DFT results

At the r2SCAN+rVV10 level, C4H16N10O6Se (P-1, #2) shows an E_form of -0.45 eV per atom.
According to r²SCAN, Sc4ZrRu (P4/mmm) has an E_form of -0.22 eV per atom.
At the r2SCAN+rVV10 level, Na4HgAs2 (R-3m, #166) shows an E_form of -0.49 eV per atom.
According to r2SCAN+rVV10, CsLiPm2S4 (Cmcm, #63) has an E_form of -2.12 eV per atom.
According to r²SCAN, Nb4ZnC2As (P-6m2, #187) has an E_form of -0.58 eV per atom.
At the r²SCAN level, Er5Au2Bi (I4/mcm, #140) shows an E_form of -0.82 eV per atom.
According to r2SCAN+rVV10, Rb3Ac2UTe6 (C2/m, #12) has an E_form of -1.59 eV per atom.
According to r2SCAN+rVV10, Sr2PdP (P2_1/m, #11) has an E_form of -0.91 eV per atom.
At the r²SCAN level, Pd5SnSi (P4/mmm) shows an E_form of -0.61 eV per atom.
According to r2SCAN+rVV10, C2H9BKN (P21/c) has an E_form of -0.29 eV per atom.
At the r2SCAN+rVV10 level, VSe2 (P-6m2, #187) shows an E_form of -0.85 eV per atom.
According to r²SCAN, YCoRhSi2 (I-4m2, #119) has an E_form of -0.96 eV per atom.
According to r2SCAN+rVV10, Rb3Pm2AcSe6 (C2/m, #12) has an E_form of -2.04 eV per atom.
At the r²SCAN level, Sc2FeRu4RhB2 (P4/mbm) shows an E_form of -0.57 eV per atom.
At the r2SCAN+rVV10 level, LiPuBr6 (C2/m, #12) shows an E_form of -1.34 eV per atom.
At the r²SCAN level, Zr3Cu4Ge6 (I4/mmm) shows an E_form of -0.45 eV per atom.